Crystal  Symmetry  experiment  Theory  Formation energy [eV/atom]
ilmenite NiTiO3  R-3  formation enthalpy -287.35 kcal/mol (298 K)  r²SCAN  -2.48